Simulation summary

compound, symmetry, system, functional, result
AuSn2Sb2, P-3m1, at 2 GPa, PBE, density of states within about 0.2 eV of the Fermi energy 0.516 states/eV per atom
Ge3Si3N8, "R3, no. 146", +0.75% uniaxial strain along [0001], PBEsol, mean lateral strain ε_lat -0.148 %
W6Mo, R-3, +1.5% biaxial strain in the (0001) plane, r2SCAN, average volume per atom 16.2 Å³ per atom
Cd2HfGeO6, "R3, no. 146", -, PET-OMat-S (machine-learned potential), bulk elastic modulus 170 GPa